DFT results

## sixfold-coordinated site on ScF₃(100), ligand transfer F* + Hacac → acac* + HF, which hands acac to a top Sc atom (originally bonded to 6 F), 1.62 nm² cell
r²SCAN+rVV10 results
remark: the saddle covers only part of the step
q_TS(Sc) of the reacting atom (Bader): 2.28 e
q_TS(F) of the reacting atom (Bader): -0.78 e
q_TS(H) of the reacting atom (Bader): 0.74 e